Simulation summary

r2SCAN+rVV10 run on Sr2CeO4 in Pbam, No. 55 finished: K0 = 107 GPa
r2SCAN run on LaCoGeN in P4/nmm, No. 129 finished: ΔHf = -0.5 eV per atom
r2SCAN run on Zr3FeN in Cmcm, No. 63 finished: maximum magnetic moment on an individual atom = 2.08 Bohr magnetons, saturation magnetization = 0.00 T, modulus of the electron spin polarization P(EF) = 0.00 %, E(lowest non-FM order) − E(FM) = -72 meV per magnetic atom
r2SCAN run on ZnBeO2 in Pna2_1, No. 33 finished: average volume per atom = 9 Å³ per atom
r2SCAN run on Sc4NiRh3 in P4/mmm, No. 123 finished: average volume per atom = 16 Å³ per atom
the study of a defect in HSE06 (in r2SCAN's lattice) run on Ca2MoO5 in C2, No. 5, H interstitial defect finished: E_f(H_i⁺, EF = E_VBM) from HSE06 referenced to H2(g) = -2.49 eV
r2SCAN+rVV10 run on Ag2PbO2 in C2/c, No. 15 finished: density = 8.86 g cm⁻³, E_compound − E_competing phases = 1 meV/atom, cohesive energy of the solid = 3.67 eV per atom
r2SCAN run on Ho2Tl3 in P4/m, No. 83 finished: rigidity modulus = 31 GPa, Young's modulus = 79 GPa
GW (G0W0@r2SCAN) run on Li2CdSnS4 in Pmn21, start: r²SCAN finished: theoretical E_gap = 3.8 eV [experiment: optical gap = 3.26 eV (diffuse-reflectance spectroscopy)]
r2SCAN+rVV10 run on α-SrCN2, (100) slab finished: surface energy = 0.5 J m⁻²
BEEF-vdW run on MgVSi2O6 in C2/c, No. 15 finished: theoretical smallest direct gap = 1.30 eV
r2SCAN run on NdPdP in P6_3/mmc, No. 194, S interstitial defect (remark: 4f moments left out) finished: volume change on inserting one S atom = 18.7 Å^3, difference in total cell magnetic moment (with minus without one interstitial S atom) = 0.00 Bohr magnetons
r2SCAN run on D8m V5Si3, (100) slab finished: surface energy = 2.7 J m⁻²
RPBE run on Fe13Si3 in Pm-3m, No. 221, (110) slab finished: H adsorption energy (RPBE) = -0.72 eV, S adsorption energy (RPBE) = -2.31 eV, difference in energy of adsorption (H minus S) at the GGA-RPBE level = 1.58 eV
r2SCAN+rVV10 run on Zn2GeSe4 in I-42m, No. 121 finished: density = 5.13 g cm⁻³, E_compound − E_competing phases = 2 meV/atom, cohesive energy of the solid = 3.19 eV per atom
r2SCAN run on BaPdF4 in I4/mcm, No. 140 finished: density = 5.11 g cm⁻³, E_compound − E_competing phases = -9 meV/atom, cohesive energy of the solid = 4.43 eV per atom [experiment: density = 5.17 g/cm³ (KBrF4 type, pycnometry)]
r2SCANh run on Ag16Cu8P8SeS31 in P1 finished: theoretical E_gap = 2.2 eV
r2SCAN run on Fe9Ir3B4 in Pm, No. 6 finished: rigidity modulus = 94 GPa, Young's modulus = 248 GPa
r2SCAN+U ΔSCF, scaled to measurement run on NaYP2O7 in P2_1/m, No. 11 (remark: in a strongly distorted host) finished: est. first 4f-to-5d transition energy of Ce(III) in absorption = 4.02 eV
r2SCAN run on RbCuO in I4/mmm, No. 139, (001) slab finished: surface energy = 0.3 J m⁻²
HSE06 run on Ag2HgGeSe4 in I-4, No. 82 finished: theoretical E_gap = 0.8 eV
r2SCAN+rVV10 run on SnGeC2 in I-42d, No. 122, ISPIN = 1 finished: ΔHf = 0.6 eV per atom
r2SCAN, from the Fermi surface run on orthorhombic NiGe finished: mean plasma energy ħω_p = 5.17 eV
r2SCAN+rVV10 run on Ce3HgO in Pm-3m, No. 221 finished: total magnetic moment per atom = 0.0 μB/atom